Computed values

When BaCaTe2 [P4/mmm] is calculated with r2SCAN+D3(BJ), the V/N is 38.1 Å³/atom.
When ZnCd₃HgTe₅ [R3m] is calculated with PET-OMat-S (machine-learned potential), the V/N is 35.1 Å³/atom.
We ran DFT (PBEsol) on In₂CdS₂Se₂ [C2] and found that its V/N is 26.7 Å³/atom.
When Ni₂Ti₂GeSi [R3m] is calculated with DFT (PBEsol), the V/N is 14.3 Å³/atom.